formula, symmetry, theory, mean density of states in a window of roughly ±0.4 eV centred on EF [states/eV per atom]
BaPt4In6, P-6m2, r²SCAN, 0.343